Computed values

BeZn4S2Se3 (R3m) was studied in SG4, where its hole effective mass (harmonic mean over directions) equals 0.334 m0. SrMn₂NAs (No. 63) was studied in r2SCAN, where its hole effective mass (harmonic mean over directions) equals 1.267 m0, its Voigt–Reuss–Hill shear modulus equals 55.14 GPa, its Young's modulus (Voigt–Reuss–Hill average) equals 131.2 GPa, its highest spin moment of any atom equals 3.434 μB and its ν_VRH equals 0.190.